ScInN2 (P4/mmm, No. 123); GW (G0W0@PBEsol); calculated E_gap 1.1 eV